First-principles data

When Ag<sub>2</sub>Gd (I4/mmm) is calculated with r²SCANh, the spin moment at the Gd site is 7.16 μB.